DFT results

formula	theory	closest Zr(ads)–Al(surf) contact [Å]	length of the Zr–C bond in the adsorbed state [Å]	longest C-H bond length in the adsorbate [Å]
Zr(CH3) at Al-terminated ZrAl3(110) (D0₂₃ phase)	rev-vdW-DF2	2.78	2.23	1.11